Si(001)-2×1 surface without adsorbates, band of the wag of BH2 bonded to two Ge (one mode per cell) at the reacting site after the step BH3(g) → BH2* + H* (at the two atoms of one dimer (bare Ge and bare Ge)), supercell cross-section 2.4 nm²
functional: rev-vdW-DF2
remark: not checked against measurements; the product may have lower forms
IR intensity per cell from the dynamic dipole normal to the surface: 1.0 km/mol

hydroxylated α-Al₂O₃(0001) termination with 15.3 μ-OH/nm², O atom (in AlHO; bonded to H and Al) of the adsorbed product of the step (O)2AlCl* + H2O → (O)2Al(OH)* + HCl (earlier: AlCl3 monomer binds at O-H and loses Cl as HCl, then the grafted group loses Cl as HCl to another O-H), adsorbed at an areal density of 0.73/nm²
functional: HSE06 ΔSCF on r²SCAN+rVV10 geometries
remark: not checked against measurements; the product may have lower forms
O 1s binding energy shift relative to O bonded to 2 H in gas-phase H₂O: -4.48 eV